First-principles data

At the rev-vdW-DF2 level, SiH$_{4}$* scission to SiH$_{3}$* + H* over Ni-terminated δ-phase Ni$_{2}$Si (100) (lattice axes b < a < c) carrying 2.9 preadsorbed PF$_{3}$ per nm² (simulation cell of 1.05 nm² in the surface plane) (remark: not checked against measurements; the layer rearranges into a higher form than its reference, and a lower one may exist) shows a reaction energy relative to isolated adsorbed species, without coadsorbate interactions of -0.27 eV. At the rev-vdW-DF2 level, the band of the symmetric Ru-C stretch of CH3 bonded to three Ru (one mode per cell) at the reacting site after the step AlMe3 → AlMe2* + Me* on Ru(0001), with a quarter layer of O in hcp hollows (2×2) (1.0 nm² cell) (remark: such values missed their lab check in r2SCAN+rVV10; the product may have lower forms) shows a harmonic frequency ω of 364 cm⁻¹. According to HSE06 on r²SCAN+rVV10 geometries, AlN in the NaCl (B1) structure containing 37.5% magnesium and 12.5% molybdenum on the metal sites (relaxed lattice parameters and positions (zero stress), one Al$_{24}$Mg$_{18}$Mo$_{6}$N$_{48}$ SQS, no configurational averaging) (remark: this method missed its lab check) has a theoretical VBM–CBM gap (counting any defect levels) of 1.4 eV. According to r2SCAN, an O atom (bonded to 1 Ga and 2 Zn; 3.09 Å from the defect) at an O vacancy holding one H (charge -1; as H on metal; the missing O was bonded to 3 In and 1 Ga; nearest metals In at 2.2 Å, In at 2.6 Å, Ga at 2.7 Å, In at 2.8 Å and In at 3.3 Å) in amorphous phase of In-Ga-Zn-O with 5:1:6 cation stoichiometry (remark: not checked against measurements; a learned potential made the glass; it may ionize in a larger cell; metals trap two of the electrons, and in HSE06 such forms are almost never as stable as charge +1; without the cell's charged background, about 0.2 eV higher per unit of positive charge; with the core hole its sign may differ) has an initial-state O 1s binding energy relative to the average for oxygen in the defect-free film of -0.30 eV and an O 1s binding energy shift in the initial-state approximation, relative to the same atom without the defect of -0.31 eV. At the rev-vdW-DF2 level, an ordered monolayer of the phosphonic acid C6H2F5O3P (R-PO(OH)2 → RPO3H* + ½ H2, R = pentafluorophenyl) on bare Mo(110) substrate (2.86 molecules/nm², 1 per cell) (remark: this kind of calculation missed its lab check) shows a molecular layer thickness, taken as the vertical distance from the uncoated surface's top atom to the layer's top atom, H not counted of 7.3 Å. According to r2SCAN, an O atom (bonded to 3 In; 2.24 Å from the defect) at an O vacancy with one H 4.0 Å away (charge -1; as H on metal; the missing O was bonded to 2 In and 1 Ga; the metals nearest to the vacant site are Zn at 1.7 Å, In at 2.0 Å, In at 2.5 Å, Zn at 3.0 Å and Ga at 3.5 Å) in a-InGaZnO$_{4}$ obtained at a quenching rate of 270 K ps⁻¹ (remark: not checked against measurements; a learned potential made the glass; it may ionize in a larger cell; metals trap two of the electrons, and in HSE06 such forms are almost never as stable as charge +1; without the cell's charged background, about 0.2 eV higher per unit of positive charge; with the core hole its sign may differ) has an initial-state O 1s binding energy relative to the average for oxygen in the defect-free film of -0.10 eV and an O 1s binding energy shift in the initial-state approximation, relative to the same atom without the defect of -0.08 eV. At the r2SCAN level, vacancy-mediated migration of palladium in tetragonal IrO$_{2}$ (P4$_{2}$/mnm) (on the Ir sublattice, in a pair with one Ir vacancy) (remark: this method missed its lab check; a structure wasn't relaxed in its final electronic state) shows an activation energy of diffusion at a fixed vacancy concentration of 4.50 eV. According to BEEF-vdW on rescaled rev-vdW-DF2 geometries, near-surface diffusion of N away from the bulk in Si/Ti-terminated Ti$_{5}$Si$_{3}$(0001) (2.1 × 10¹⁴ N atoms/cm², migration from the most favorable site 2.15–4.3 Å deep to the most favorable one no deeper than 2.15 Å) (remark: not checked against measurements) has an overall ΔE‡ (no ZPE correction) of 3.23 eV.